Task: estimate the HSE06 with spin–orbit coupling result for free holes in La$_{2}$Ag$_{2}$O$_{2}$TeSe (space group No. 99).
Answer: maximum PF/τ at room temperature with a Seebeck coefficient of at least 100 μV/K in magnitude 3.9 ×10¹⁰ W/(m K² s) and maximum PF/τ at 600 K with a Seebeck coefficient of at least 100 μV/K in magnitude 21 ×10¹⁰ W/(m K² s)

Q: What does r²SCAN with spin–orbit coupling give for conduction electrons in Ba$_{5}$Si$_{8}$O$_{21}$ (space group No. 15)?
A: The (PF/τ)_max (300 K) is 2.9 ×10¹⁰ W/(m K² s), the (PF/τ)_max (600 K) is 7.1 ×10¹⁰ W/(m K² s) and the (PF/τ)_max (900 K) is 11 ×10¹⁰ W/(m K² s).

Q: What does HSE06 with spin–orbit coupling give for electrons in RhBO3 (space group R-3c)?
A: The (PF/τ)_max (300 K) is 25 ×10¹⁰ W/(m K² s), the (PF/τ)_max (600 K) is 60 ×10¹⁰ W/(m K² s) and the (PF/τ)_max (900 K) is 77 ×10¹⁰ W/(m K² s).

Task: estimate the HSE06 with spin–orbit coupling result for free holes in ZnTiN$_{2}$ (space group No. 33).
Answer: (PF/τ)_max (300 K) 23 ×10¹⁰ W/(m K² s), (PF/τ)_max (600 K) 49 ×10¹⁰ W/(m K² s) and (PF/τ)_max (900 K) 65 ×10¹⁰ W/(m K² s)

Q: What does HSE06 with spin–orbit coupling give for holes in Ba2LaTaO6 (space group R-3)?
A: The (PF/τ)_max (300 K) is 30 ×10¹⁰ W/(m K² s), the (PF/τ)_max (600 K) is 43 ×10¹⁰ W/(m K² s) and the (PF/τ)_max (900 K) is 49 ×10¹⁰ W/(m K² s).

Q: What does HSE06 with spin–orbit coupling give for free holes in Na$_{3}$AuO$_{2}$ (space group No. 136) (remark: The holes are so heavy that they may hop rather than move in bands, which the calculation assumes)?
A: The (PF/τ)_max (300 K) is 3.6 ×10¹⁰ W/(m K² s), the (PF/τ)_max (600 K) is 3.9 ×10¹⁰ W/(m K² s) and the (PF/τ)_max (900 K) is 3.7 ×10¹⁰ W/(m K² s).

Q: What does r²SCAN with spin–orbit coupling give for conduction electrons in GaTaO$_{4}$ (space group No. 65)?
A: The (PF/τ)_max (300 K) is 3.9 ×10¹⁰ W/(m K² s), the (PF/τ)_max (600 K) is 14 ×10¹⁰ W/(m K² s) and the (PF/τ)_max (900 K) is 29 ×10¹⁰ W/(m K² s).

Q: What does r²SCAN with spin–orbit coupling give for free holes in SrMg$_{2}$BiSb (space group No. 156) (remark: The undoped crystal's own electrons and holes change the coefficient by 10 μV/K or more up to 10¹⁸ per cm³ at 900 K, and the second set's often at heavier doping and lower temperature too. Those values hang on the gap, and on giving electrons and holes the same relaxation time. r2SCAN usually makes a gap too narrow. HSE06 gives these bands a gap of 0.86 eV)?
A: The (PF/τ)_max (300 K) is 3.9 ×10¹⁰ W/(m K² s), the (PF/τ)_max (600 K) is 12 ×10¹⁰ W/(m K² s) and the (PF/τ)_max (900 K) is 21 ×10¹⁰ W/(m K² s).

Q: What does HSE06 with spin–orbit coupling give for holes in Zr3Pd4Bi2Sb2 (space group I-42m)?
A: The (PF/τ)_max (300 K) is 8.8 ×10¹⁰ W/(m K² s), the (PF/τ)_max (600 K) is 21 ×10¹⁰ W/(m K² s) and the (PF/τ)_max (900 K) is 34 ×10¹⁰ W/(m K² s).

Task: estimate the r²SCAN with spin–orbit coupling result for holes in Na2AuSb (space group Cmcm) (remark: The undoped crystal's own electrons and holes change the coefficient by 10 μV/K or more up to 10¹⁹ per cm³ at 600 K and up to 10¹⁹ at 900 K, and the second set's often at heavier doping and lower temperature too. Those values, of which some even have their sign reversed, hang on the gap, and on giving electrons and holes the same relaxation time. r2SCAN usually makes a gap too narrow. HSE06 gives these bands a gap of 0.53 eV).
Answer: (PF/τ)_max (300 K) 21 ×10¹⁰ W/(m K² s), (PF/τ)_max (600 K) 39 ×10¹⁰ W/(m K² s) and (PF/τ)_max (900 K) 60 ×10¹⁰ W/(m K² s)

Q: What does r²SCAN with spin–orbit coupling give for conduction electrons in Cs$_{2}$Te (space group No. 62)?
A: The maximum PF/τ at room temperature with a Seebeck coefficient of at least 100 μV/K in magnitude is 2.3 ×10¹⁰ W/(m K² s), the maximum PF/τ at 600 K with a Seebeck coefficient of at least 100 μV/K in magnitude is 6.5 ×10¹⁰ W/(m K² s) and the maximum PF/τ at 900 K with a Seebeck coefficient of at least 100 μV/K in magnitude is 17 ×10¹⁰ W/(m K² s).

Task: estimate the r²SCAN with spin–orbit coupling result for free holes in CaAu$_{2}$(SO$_{4}$)$_{4}$ (space group No. 12) (remark: The holes are so heavy that they may hop rather than move in bands, which the calculation assumes).
Answer: (PF/τ)_max (300 K) 5.9 ×10¹⁰ W/(m K² s), (PF/τ)_max (600 K) 6.1 ×10¹⁰ W/(m K² s) and (PF/τ)_max (900 K) 6.3 ×10¹⁰ W/(m K² s)

Q: What does r²SCAN with spin–orbit coupling give for conduction electrons in Rb$_{3}$PtH$_{5}$ (space group No. 127)?
A: The (PF/τ)_max (300 K) is 16 ×10¹⁰ W/(m K² s), the (PF/τ)_max (600 K) is 30 ×10¹⁰ W/(m K² s) and the (PF/τ)_max (900 K) is 38 ×10¹⁰ W/(m K² s).

Task: estimate the HSE06 with spin–orbit coupling result for free holes in Ag$_{2}$MgGeSe$_{4}$ (space group No. 82).
Answer: maximum PF/τ at room temperature with a Seebeck coefficient of at least 100 μV/K in magnitude 9.8 ×10¹⁰ W/(m K² s)

Task: estimate the r²SCAN with spin–orbit coupling result for free holes in KCuZrS$_{3}$ (space group No. 63) (remark: The undoped crystal's own electrons and holes change the coefficient by 10 μV/K or more up to 10¹⁹ per cm³ at 900 K, and the second set's often at heavier doping and lower temperature too. Those values hang on the gap, and on giving electrons and holes the same relaxation time. r2SCAN usually makes a gap too narrow. HSE06 gives these bands a gap of 1.49 eV).
Answer: (PF/τ)_max (300 K) 8.2 ×10¹⁰ W/(m K² s), (PF/τ)_max (600 K) 15 ×10¹⁰ W/(m K² s) and (PF/τ)_max (900 K) 23 ×10¹⁰ W/(m K² s)

Q: What does r²SCAN with spin–orbit coupling give for free holes in SrCaZnAsP (space group No. 36) (remark: The undoped crystal's own electrons and holes change the coefficient by 10 μV/K or more up to 10¹⁸ per cm³ at 900 K, and the second set's often at heavier doping and lower temperature too. Those values hang on the gap, and on giving electrons and holes the same relaxation time. r2SCAN usually makes a gap too narrow. HSE06 gives these bands a gap of 1.39 eV)?
A: The (PF/τ)_max (300 K) is 5.2 ×10¹⁰ W/(m K² s), the (PF/τ)_max (600 K) is 18 ×10¹⁰ W/(m K² s) and the (PF/τ)_max (900 K) is 32 ×10¹⁰ W/(m K² s).

Task: estimate the HSE06 with spin–orbit coupling result for electrons in Ag2ZnSiTe4 (space group I-42m).
Answer: (PF/τ)_max (300 K) 4.6 ×10¹⁰ W/(m K² s), (PF/τ)_max (600 K) 15 ×10¹⁰ W/(m K² s) and (PF/τ)_max (900 K) 30 ×10¹⁰ W/(m K² s)

Task: estimate the HSE06 with spin–orbit coupling result for free holes in Cu$_{2}$CdGeTe$_{2}$S$_{2}$ (space group No. 5).
Answer: (PF/τ)_max (300 K) 11 ×10¹⁰ W/(m K² s), (PF/τ)_max (600 K) 34 ×10¹⁰ W/(m K² s) and (PF/τ)_max (900 K) 57 ×10¹⁰ W/(m K² s)

Task: estimate the r²SCAN with spin–orbit coupling result for free holes in Cs$_{2}$CdFe(CN)$_{6}$ (space group No. 225) (remark: The holes are so heavy that they may hop rather than move in bands, which the calculation assumes).
Answer: (PF/τ)_max (300 K) 11 ×10¹⁰ W/(m K² s), (PF/τ)_max (600 K) 11 ×10¹⁰ W/(m K² s) and (PF/τ)_max (900 K) 9.0 ×10¹⁰ W/(m K² s)

Task: estimate the HSE06 with spin–orbit coupling result for holes in CsSCN (space group Pnma).
Answer: (PF/τ)_max (300 K) 19 ×10¹⁰ W/(m K² s), (PF/τ)_max (600 K) 23 ×10¹⁰ W/(m K² s) and (PF/τ)_max (900 K) 23 ×10¹⁰ W/(m K² s)

Task: estimate the r²SCAN with spin–orbit coupling result for conduction electrons in LuBiO$_{4}$ (space group No. 14).
Answer: (PF/τ)_max (300 K) 2.3 ×10¹⁰ W/(m K² s), (PF/τ)_max (600 K) 6.1 ×10¹⁰ W/(m K² s) and (PF/τ)_max (900 K) 10 ×10¹⁰ W/(m K² s)

Task: estimate the HSE06 with spin–orbit coupling result for conduction electrons in GaAl$_{2}$N$_{3}$ (space group No. 8).
Answer: (PF/τ)_max (300 K) 2.2 ×10¹⁰ W/(m K² s), (PF/τ)_max (600 K) 6.0 ×10¹⁰ W/(m K² s) and (PF/τ)_max (900 K) 11 ×10¹⁰ W/(m K² s)

Task: estimate the HSE06 with spin–orbit coupling result for free holes in C$_{2}$H$_{6}$KN$_{4}$O$_{4}$P (space group No. 43) (remark: The holes are so heavy that they may hop rather than move in bands, which the calculation assumes).
Answer: (PF/τ)_max (300 K) 5.3 ×10¹⁰ W/(m K² s), (PF/τ)_max (600 K) 4.3 ×10¹⁰ W/(m K² s) and (PF/τ)_max (900 K) 4.1 ×10¹⁰ W/(m K² s)

Task: estimate the HSE06 with spin–orbit coupling result for holes in Cd4OF6 (space group P42/nmc) (remark: The holes are so heavy that they may hop rather than move in bands, which the calculation assumes).
Answer: (PF/τ)_max (300 K) 14 ×10¹⁰ W/(m K² s), (PF/τ)_max (600 K) 14 ×10¹⁰ W/(m K² s) and (PF/τ)_max (900 K) 12 ×10¹⁰ W/(m K² s)

Q: What does HSE06 with spin–orbit coupling give for conduction electrons in Sr$_{2}$OTe (space group No. 129)?
A: The (PF/τ)_max (300 K) is 3.2 ×10¹⁰ W/(m K² s), the (PF/τ)_max (600 K) is 8.7 ×10¹⁰ W/(m K² s) and the (PF/τ)_max (900 K) is 15 ×10¹⁰ W/(m K² s).

Task: estimate the HSE06 with spin–orbit coupling result for conduction electrons in CuAu-ordered InGaP$_{2}$ (space group No. 115).
Answer: maximum PF/τ at room temperature with a Seebeck coefficient of at least 100 μV/K in magnitude 1.5 ×10¹⁰ W/(m K² s) and maximum PF/τ at 600 K with a Seebeck coefficient of at least 100 μV/K in magnitude 18 ×10¹⁰ W/(m K² s)

Q: What does HSE06 with spin–orbit coupling give for conduction electrons in Ba$_{2}$Sr(AsO$_{4}$)$_{2}$ (space group No. 166)?
A: The (PF/τ)_max (300 K) is 2.6 ×10¹⁰ W/(m K² s), the (PF/τ)_max (600 K) is 7.3 ×10¹⁰ W/(m K² s) and the (PF/τ)_max (900 K) is 13 ×10¹⁰ W/(m K² s).

Task: estimate the HSE06 with spin–orbit coupling result for conduction electrons in AgCd$_{2}$GaTe$_{4}$ (space group No. 121).
Answer: maximum PF/τ at 900 K with a Seebeck coefficient of at least 100 μV/K in magnitude 6.4 ×10¹⁰ W/(m K² s)

Q: What does r²SCAN with spin–orbit coupling give for electrons in CaF2 (space group Pnma)?
A: The (PF/τ)_max (300 K) is 6.5 ×10¹⁰ W/(m K² s), the (PF/τ)_max (600 K) is 20 ×10¹⁰ W/(m K² s) and the (PF/τ)_max (900 K) is 35 ×10¹⁰ W/(m K² s).

Q: What does r²SCAN with spin–orbit coupling give for holes in Sr6ScGa(BO3)6 (space group R-3) (remark: The holes are so heavy that they may hop rather than move in bands, which the calculation assumes)?
A: The (PF/τ)_max (300 K) is 6.0 ×10¹⁰ W/(m K² s), the (PF/τ)_max (600 K) is 6.1 ×10¹⁰ W/(m K² s) and the (PF/τ)_max (900 K) is 5.6 ×10¹⁰ W/(m K² s).

Task: estimate the HSE06 with spin–orbit coupling result for free holes in Sr$_{2}$Sb$_{2}$O$_{2}$S$_{3}$ (space group No. 12).
Answer: maximum PF/τ at room temperature with a Seebeck coefficient of at least 100 μV/K in magnitude 5.5 ×10¹⁰ W/(m K² s) and maximum PF/τ at 600 K with a Seebeck coefficient of at least 100 μV/K in magnitude 26 ×10¹⁰ W/(m K² s)

Q: What does HSE06 with spin–orbit coupling give for electrons in HfSi2O6 (space group C2/c) (remark: The electrons are so heavy that they may hop rather than move in bands, which the calculation assumes)?
A: The (PF/τ)_max (300 K) is 12 ×10¹⁰ W/(m K² s), the (PF/τ)_max (600 K) is 14 ×10¹⁰ W/(m K² s) and the (PF/τ)_max (900 K) is 13 ×10¹⁰ W/(m K² s).